InGaZnO4 (P2/m), W on In's site next to a vacancy of In, Ga and Zn ordered in rows, charge +1, spin 1/2, on the In site with 6 O at a mean 2.19 Å and the In site with 6 O at a mean 2.19 Å, about C1 symmetry, nucleus: In with 6 O at 2.14 to 2.22 Å, 5.06 Å from the atom with the most spin by PBEsol on HSE06 geometries (remark: the sign means little, as η is near 1) -> NQCC of ¹¹⁵In 149 MHz
bixbyite diindium trioxide, Nᵢ defect, charge +1, spin 1, about C1 symmetry, nucleus: In with 5 O at 2.08 to 2.20 Å and 1 N at 2.25 Å, 2.25 Å from the atom with the most spin by DD-PBE0 on HSE06 geometries -> NQCC of ¹¹⁵In 163 MHz, site spin magnetisation (Voronoi-cell integration) 0.024 electrons